Computed values

## β-phase Si3N4(0001) at coverages of 6.0 NH2 nm⁻² and 6.0 NH nm⁻², reaction N-H* + N-Zr(C5H5)(NMe2)2* → (N)2Zr(C5H5)(NMe2)* + HNMe2 (later ligand exchange; following N-H* + ZrCp(NMe2)3 → N-Zr(C5H5)(NMe2)2* + HNMe2; the grafted Zr is bonded to one NH of the surface), calculated in a cell of 1.50 square nanometers
transition-state theory on HSE06-D3(BJ)//r²SCAN+rVV10 results
remark: r2SCAN+rVV10 missed its lab check on barriers; may be largely strain
base-10 logarithm of the rate constant in s⁻¹ for crossing the activation barrier at 100 °C: 2.6
base-10 logarithm of the rate constant in s⁻¹ for crossing the activation barrier at 200 °C: 4.7
base-10 logarithm of the rate constant in s⁻¹ for crossing the activation barrier at 300 °C: 6.0
base-10 logarithm of the rate constant in s⁻¹ for crossing the activation barrier at 400 °C: 7.0

## 3C-gallium phosphide, defect pair of a gallium monovacancy and an oxygen dopant on a phosphorus site (VGa–OP), charge -1, spin 1/2, about C1 symmetry, nucleus: Ga with 4 P at 2.36 to 2.41 Å, 5.58 Å from the atom with the most spin
r²SCAN on HSE06 geometries results
remark: the isotropic part lacks core polarization; in a test radical the isotropic part was over 25% off the all-electron value
A_iso(⁶⁹Ga): 37.4 MHz
anisotropic part (A∥ − a_iso)/2 of the ⁶⁹Ga hyperfine interaction: 8.62 MHz

## hexagonal lanthana, defect pair of interstitial oxygen and a zirconium dopant on a lanthanum site (O(i)–Zr(La)), charge +2, spin 1/2, about C1 symmetry, nucleus: O with 4 La at 2.37 to 2.40 Å, 2.76 Å from the atom with the most spin
HSE06 results
Fermi contact hyperfine coupling a_iso of ¹⁷O: -5.80 MHz
anisotropic part b of the ¹⁷O hyperfine interaction (A∥ = a_iso + 2b): -6.10 MHz
quadrupolar coupling constant χ of oxygen-17: -0.41 MHz
electric field gradient asymmetry parameter: 0.31
Voronoi spin population of the atom: 0.034 electrons
site-projected net spin of s character (PAW sphere): 0.001 electrons

## diamond-cubic germanium (space group Fd-3m), defect pair of lithium in an interstitial position and a substitutional gallium dopant (Li(i)–Ga(Ge)), lowest-energy configuration for each charge state
HSE06 results
Ω_rel at q = 0: 7.6 Å3
slope of the defect formation energy versus biaxial strain in the (001) plane (tensile positive) for charge state 0: -44 meV/%
strain derivative of the defect formation energy for uniaxial stress along [110] (tensile strain positive), charge state 0, minimum over defect orientations: -24 meV/%
rate of change of the formation energy with uniaxial-stress tensile strain along [110], q = 0, highest value over orientations: -20 meV/%

## amorphous Al2O3/amorphous SiO2 heterostructure, Al atom (bonded to 4 O at 1.70 to 1.89 Å; 2.9 Å from the defect's centre; 3.2 Å into the amorphous Al2O3 from the interface) at an O vacancy with added 2 H (charge +2; 0.4 Å into the amorphous Al2O3 from the interface) in a stack
r²SCAN ΔSCF on HSE06 geometries results
remark: atoms' shifts narrowly missed their lab check; one small model of the interface; includes a wider rearrangement of the stack; the frozen core made Al's shifts 12% off in test molecules
Al 2p core-level shift (CLS) referenced to the same atom in the defect-free cell: 2.16 eV

## 4H-SiC (space group P63mc), S on C's site next to a vacancy of C, 4H polytype, charge +1, spin 1/2, on the hexagonal site of C and the quasi-cubic site of C, about Cs symmetry, nucleus: S with 4 Si at 2.15 to 2.44 Å, part of the defect, 3.48 Å from the atom with the most spin
HSE06 results
remark: the isotropic part lacks core polarization
smallest-magnitude principal value of the ³³S hyperfine tensor: -7.30 MHz
³³S HFC tensor principal component (intermediate in magnitude): -7.40 MHz
³³S A-tensor eigenvalue with the largest absolute value: -8.40 MHz

## free-standing wz-GaN(0001) (bulk space group P6_3mc, thickness of 6 cation layers), 2 by 2 cell, the positive face taking up 1 F⁻ and the negative face the same number of H⁺ for every 35 Å²
r²SCAN on r²SCAN+rVV10 geometries results
remark: not checked against measurements; the relaxation didn't fully converge; unsure, as the film's gap is nearly or fully closed in r2SCAN+rVV10; without spin, though a triplet is lower in r2SCAN+rVV10; it may have no barrier to the lower form; sensitive to the arrangement of H; only metastable
vacuum level of the positively polarized surface relative to the negatively polarized surface: -0.42 eV

## monoclinic (P21/c) HfO2 with Al on 6.25% of the cation sites and H on 3.12% of the anion sites, stress-free, one quasi-random Hf30Al2O62H2 cell
r²SCAN+rVV10 results
monoclinic angle: 99.6 °
cell volume divided by the number of cation sites: 33.93 Å3

## corundum (aluminum oxide), defect pair of an oxygen monovacancy and a gallium dopant on an aluminum site (VO–GaAl), charge +1, spin 1/2, about C1 symmetry, nucleus: O with 3 Al at 1.84 to 1.97 Å and 1 Ga at 1.90 Å, 1.9 Å from the atom with the most spin
r²SCAN on HSE06 geometries results
remark: this charge is never the stable one; in a test radical the isotropic part was over 25% off the all-electron value
Fermi contact hyperfine coupling a_iso of ¹⁷O: -20.2 MHz
anisotropic part b of the ¹⁷O hyperfine interaction (A∥ = a_iso + 2b): -5.73 MHz

## Mn in place of one Cu atom 1.8 Å below the Cu(100) surface
rev-vdW-DF2 results
remark: this method missed its lab check on pure metals
E_sub (vs. free Mn atom and solid Cu): -3.49 eV
energy change on moving the impurity to this site from an equivalent site 5.4 Å below the surface: -0.05 eV

## platinum dialuminide (PtAl2) (space group Fm-3m), boron in an interstitial position (B(i)), kick-out configuration with B on the Pt site, in equilibrium with 1 bar B2H6 and 1 bar H2, provided no compound precipitates
r²SCAN+rVV10 on rescaled r²SCAN geometries results
remark: not checked against measurements; the lowest interstitial has a host atom off its site, which may take a high barrier to reach; in the undisturbed crystal it would dissolve less, bind to vacancies much more strongly and perhaps move faster
log₁₀ solubility of B (B/host atomic ratio) at 100 °C: -9.9
log₁₀ solubility of B (B/host atomic ratio) at 400 °C: -2.8

## OH/H-terminated Si(100)-(2×1) (one of each per dimer, all OH on the same side of the dimer row), C atom (in a molecule with no bond to the surface; bonded to H, O and C) of intact adsorbed benzaldehyde, surface coverage 0.85 nm⁻²
HSE06 ΔSCF on r²SCAN+rVV10 geometries results
remark: not checked against measurements; the surface is metastable, as it has a lower form; at best metastable, as a reacted form is lower; less sure, as electrons probably drifted into a level that the hole pulls down; a charge-transfer final state, so the main line may lie higher
core-level C 1s binding-energy shift (relative to C bonded to H, O and C in gaseous benzaldehyde): -1.56 eV

## aqueous H2O2/H3O⁺ oxidation of the In-As bond in the InAs model cluster In(OH)2(H2O)-AsH2, stepwise oxidation mechanism, with 3 additional explicit waters, etchant as a preformed complex at 1 M
ωB97M-V/C-PCM//B3LYP-D4 results
remark: this method missed its lab check; B3LYP-D4 and ωB97M-V disagree, so the saddle may be misplaced; probably too high, as this functional overestimates saddles with a long O-O bond; the metal has fewer neighbors than in many solids, so may react far more easily than its film; the metal may hold too few waters; ωB97M-V's barriers on metals are below measured ones
Gibbs free energy of activation ΔG‡ at 25 °C for the greatest climb from the reactants or any previously reached minimum: 113.0 kJ/mol
common logarithm of the transition-state theory (TST) rate per bond per second with 1 molar pre-associated etchant at 25 °C: -7.0

## diffusion of the pair of substitutional P and a vacancy on Ti sites in bulk C54 TiSi2
RPBE results
remark: not checked against measurements; the defect's lowest form includes an antisite, and might come apart; a path might leave an antisite behind
diffusion barrier: 2.27 eV

## As vacancy near the heterointerface of In0.5Ga0.5P grown pseudomorphically on GaAs(001), 4.9 Å into the GaAs from interface 1, site bonded to 4 Ga
HSE06 results
remark: one site in one model; one charge is only metastable; this method missed its lab check
thermodynamic charge-state transition energy (+2/+1) from the valence band top of In0.5Ga0.5P: 0.10 eV
depth of the (+2/+1) level below the In0.5Ga0.5P conduction band minimum: 1.66 eV

## bare Rh(111) surface, ordered monolayer of the thiol C12H23F3S (R-SH → RS* + ½ H2, R = 12,12,12-trifluorododecyl), packing density 4.6 molecules/nm², 2 per supercell
r²SCAN+rVV10 on rev-vdW-DF2 geometries results
remark: not checked against measurements
average reaction energy per adsorbate (uncoated surface and gas as reference, negative = favourable): -3.17 eV
substrate workfunction (WF) before SAM deposition: 5.25 eV

## amorphous InGaZnO4 with 6.9 OH per nm², band of the Si-H stretch of SiH2 bonded to two O (the higher in wavenumber of 2 such; one mode per cell) at the reacting site after the step O-H* + O-SiH2(NEt2)* → (O)2SiH2* + HNEt2 (earlier: SiH2(NEt2)2 binds at O-H and loses NEt2 as HNEt2), 1.2 nm² cell
PBEsol results
remark: not checked against measurements; one small patch, and a learned potential made the glass; the product may have lower forms; rough, from few k-points
total in-plane IR intensity per cell (both components added): 4.3 km/mol

## (100) slab of the tetragonal P42/nmc polymorph of Hf0.5Zr0.5O2 between short-circuited Rh(110) capacitor plates, 8 cation planes thick, ordered alloy, clamped to the polar phase's lattice, pseudocubic indices, fourfold axis in the plane along the polar phase's long axis, fcc Rh strained to fit the film, abrupt single-domain model, planes counted from an interface, mean of both sides
r²SCAN+rVV10 results
remark: not checked against measurements; the film didn't stay uniform, so its phase and any polarization are only the starting ones
DOS at the Fermi level in cation layer 1: 0.0815 per eV per cation
DOS at the Fermi level in cation layer 2: 0.00465 per eV per cation
DOS at the Fermi level in cation layer 3: 0.00040 per eV per cation
DOS at the Fermi level in cation layer 4: 3.2e-05 per eV per cation

## gallium arsenide (GaAs) (space group F-43m), As-site S at the As-core Frank partial dislocation of vacancy character, b = 1/3⟨111⟩, line direction ⟨110⟩, stacking fault on (111), lowest-energy core structure found, one defect per 16.0 Å of dislocation line
HSE06 on r²SCAN geometries results
remark: not checked against measurements; includes the potential of a charged line, which depends on the cell
core-site defect level (+1/-1) above bulk E_v: 0.94 eV

## Na2Si2O5 in non-crystalline form, one Ar atom, guest in the most stable position of one cell, its centre 2.26 Å from the nearest atom of the empty glass, nearest guest–host pair Ar–Na at 2.73 Å
r²SCAN on r²SCAN+rVV10 geometries results
remark: not checked against measurements; a learned potential made the glass; bonds of the glass change
solution energy E_sol (gas-phase reference, negative = bound): 0.26 eV

## α-cristobalite SiO2(101) with 4.9 single silanols per nm², band of the rock of CH3 bonded to Si (the highest in wavenumber of 3 such; 3 modes per cell) at the reacting site before the step O-SiMe3* + AlMe2(OiPr) → O-AlMe(OiPr)* + SiMe4 (earlier: SiMe3(NMe2) binds at O-H and loses NMe2 as HNMe2), 1.6 nm² cell
r²SCAN+rVV10 results
remark: not checked against measurements
I_IR per cell (E ⊥ surface): 25 km/mol

## C3≡Si• dangling bond near the SiO2/4H-SiC(11-20) interface, 0.8 Å into the 4H-SiC from interface 1, total charge 0, reaction: Si-H + H2O → Si-OH + H2
RPBE + transition-state theory with a kT/h prefactor results
remark: one path at one site in one model; more than one step, with one saddle converged; the reactants have a lower arrangement; not checked against measurements
log10 k_f (k_f in s⁻¹, ZPE-corrected) at 125 °C: -4.1
log10 k_f (k_f in s⁻¹, ZPE-corrected) at 400 °C: 3.1

## aqueous cleavage of the Si-Si bond of SiH3-SiH3 (a cluster model of silicon) by F⁻, 1 M etchant, 4 more waters treated explicitly, associative channel
PBE0-D3(BJ)/SMD//B3LYP-D4 results
remark: this method missed its lab check
Gibbs free energy change from the separated reactants to the product complex at 25 °C: -18.7 kJ/mol

## baddeleyite (zirconium dioxide), defect pair of a strontium dopant on a zirconium site and a niobium dopant on a zirconium site (SrZr–NbZr), charge 0, spin 1/2, about C1 symmetry, nucleus: Zr with 7 O at 2.03 to 2.48 Å, 2.04 Å from the atom with the most spin
DD-PBE0 on HSE06 geometries results
remark: this charge is never the stable one; the isotropic part lacks core polarization
⁹¹Zr anisotropic hyperfine coupling constant b (A∥ = a + 2b): 0.75 MHz

## one additional N atom incorporated in an amorphous Ta50C25N25 matrix, single cell, highest saddle of the easiest percolating path, neighbours C 1.48, Ta 2.06, Ta 2.06, Ta 2.09 Å, no ZPE
PBEsol on rescaled r²SCAN geometries results
remark: not checked against measurements; a cell of the glass isn't fully settled; the settled glass's own saddles weren't calculated, which makes the barrier unsure; exchange with the host's own atoms wasn't searched, and may be easier; for H in metallic glasses such barriers are mostly above the measured ones; a learned potential made the glass
permeation activation energy (per atom, referenced to gas-phase N2): 1.18 eV

## the aqueous cleavage of the Si-Si bond of SiH2(SiH3)-SiH3 (a cluster model of silicon) by water, 1 further explicit water, in pure water, direct path with no adduct
ωB97M-V/SMD//B3LYP-D4 results
remark: this method missed its lab check
electronic energy change on forming the reactant complex from the isolated reactants: -14.3 kJ/mol
electronic energy of the transition state relative to the separated reactants (Si-O forms, Si-Si breaks and H transfer): 120.9 kJ/mol
product complex (PC) electronic energy relative to infinitely separated reactants: -76.7 kJ/mol

## beta-gallium(III) oxide (space group C2/m), defect pair of a gallium monovacancy and a fluorine dopant on an oxygen site (VGa–FO), Ga site with 4 O neighbours at a mean 1.84 Å and O site with 3 Ga neighbours at a mean 1.91 Å, magnetic moment 2 μ_B at q = 0 and 1 μ_B at q = -1
HSE06 results
configuration-coordinate difference ΔQ between the q = 0 and q = -1 equilibrium geometries: 2.60 amu^½ Å
peak atomic displacement for the 0/-1 charge-state pair: 0.23 angstrom

## gas-phase ligand exchange between Hf(N(CH3)2)4 and SiH2I2 giving Hf(N(CH3)2)3I and SiH2IN(CH3)2
transition-state theory with Eckart tunneling on PW6B95-D3(BJ)//ωB97X-D3(BJ) results
remark: not checked against measurements; overstated, as the saddle lies below the reactants
log10 of the bimolecular rate constant in cm³/(molecule·s) at 100 °C (high-pressure limit): -13.8
log10 of the bimolecular rate constant in cm³/(molecule·s) at 200 °C (high-pressure limit): -14.5
log10 of the bimolecular rate constant in cm³/(molecule·s) at 300 °C (high-pressure limit): -14.9
log10 of the bimolecular rate constant in cm³/(molecule·s) at 400 °C (high-pressure limit): -15.2

## Zn monomer at a close-packed step on Ir(100)
PBEsol results
remark: the same calculation in r2SCAN+rVV10 missed its lab check on metal adatoms
step-foot adsorption energy, E_ads = E(slab+atom) − E(slab) − E(atom): -3.082 eV

## homogeneous gas-phase abstraction Al(CH3CH(CH3)O)(CH3)2 + Br ⟶ Al(CH3C(CH3)O)(CH3)2 + HBr
collision-limit rate theory on r²SCAN-D4//ωB97X-D3(BJ) results
remark: no saddle was found, and the real rate may be far lower; the pair may be trapped as a complex
base-10 logarithm of an upper limit to the limiting high-pressure rate constant k_∞ in cm³ molecule⁻¹ s⁻¹ at 100 °C: -9.5
base-10 logarithm of an upper limit to the limiting high-pressure rate constant k_∞ in cm³ molecule⁻¹ s⁻¹ at 200 °C: -9.4
base-10 logarithm of an upper limit to the limiting high-pressure rate constant k_∞ in cm³ molecule⁻¹ s⁻¹ at 300 °C: -9.4
base-10 logarithm of an upper limit to the limiting high-pressure rate constant k_∞ in cm³ molecule⁻¹ s⁻¹ at 400 °C: -9.4

## amorphous In-Ga oxide (In:Ga = 1:1), O atom (neighbours Ga at 1.91 Å (which has 5 O), In at 2.10 Å (5 O), In at 2.12 Å (6 O)), defect-free, quenched sample 8, 1 eV broadening, energy scale calibrated to ZnO's measured peak
r²SCAN with half a core hole results
remark: not checked against measurements; a learned potential made the glass
O K-edge XANES peak height (absolute cross section, peak 1 of 4): 1.04 Mb
O K-edge XAS intensity at the top of peak 2 of 4 (as a cross section): 0.82 Mb
O K-edge absorption cross section at the 3rd of 4 peaks: 0.80 Mb
σ_abs at the 4th of 4 O K-edge maxima: 0.53 Mb

## perfect crystal of hcp Ru, smallest cell, too small to slip, elongated along the normal to (11-21) at 0 K without lateral cell relaxation or shear, tensile stress counted positive
r2SCAN results
σ_nn(ε = 18%): 47.5 GPa
σ_nn(ε = 21%): 47.7 GPa
σ_nn(ε = 21.75%): 47.5 GPa
σ_nn(ε = 22.5%): 47.2 GPa
σ_nn(ε = 24%): 46.5 GPa
σ_nn(ε = 27%): 44.5 GPa